ZnIn3PTe4 [P1] / r²SCAN+rVV10+SOC (remark: doubtful: it includes the strain energy of another functional's geometry) / E_form -0.44 eV/atom
MgZr2Ga [P4/mmm] / r²SCAN / E_form -0.29 eV/atom
SrPbAlNbO6 [F-43m] / r²SCAN / E_form -2.88 eV/atom
CsNaLiP [R3m] / RPA@r²SCAN / E_form -0.49 eV/atom
CaMgAgLa [F-43m] / r²SCAN / E_form -0.16 eV/atom
KAgGa2S4 [I-42m] / SevenNet-0 (machine-learned potential) / E_form -0.68 eV/atom
W2TiMoSi4 [Pm] / GGA-PBEsol / E_form -0.37 eV/atom
MoW3Ir2Cu2 [C222] / r²SCAN+SOC / E_form 0.13 eV/atom
PdPtAs4 [P21/c] / PET-OMAD-S (machine-learned potential) / E_form -0.43 eV/atom
Zr3Rh [Pm-3n] / SevenNet-0 (machine-learned potential) / E_form -0.33 eV/atom
MgBe3H4F4 [C2] / r²SCAN / E_form -1.77 eV/atom
In2CuO4 [P4/ncc] / r²SCAN+D3(BJ)-ATM (remark: not the ground state; doubtful: it includes the strain energy of another functional's geometry) / E_form -1.49 eV/atom
GaAlNSb [Pmc2_1] / GGA-PBEsol / E_form -0.26 eV/atom
CsRbCa2Sb2 [P4mm] / GGA-PBEsol / E_form -0.83 eV/atom
Na2SeS [P63mc] / PET-OMat-S (machine-learned potential) / E_form -0.83 eV/atom
rocksalt MgTe / r²SCAN / E_form -0.98 eV/atom [experiment: MgTe (phase not stated): formation enthalpy -50 kcal/mol (298 K)]
AuIn2SnBi [P3m1] / rVV10 / E_form -0.04 eV/atom
LaTi2In3 [P4/mmm] / GGA-PBEsol / E_form -0.23 eV/atom
brownmillerite Ca2Al2O5 / HSE (remark: doubtful: it includes the strain energy of another functional's geometry) / E_form -3.13 eV/atom [experiment: Ca2Al2O5 (phase not stated): formation enthalpy -704 kcal/mol (298 K)]
TiVN [P4/mmm] / GGA-PBEsol / E_form -1.20 eV/atom
YCo2P2 [I4/mmm] / HSE / E_form -1.03 eV/atom
Mn4Zn3GaGe4 [Amm2] / MACE-MPA-0 (machine-learned potential) / E_form -0.08 eV/atom
ZnGa2Se3S [Cm] / r²SCAN / E_form -0.79 eV/atom
GaSc2BP4 [Pm] / PET-OMat-S (machine-learned potential) / E_form -0.55 eV/atom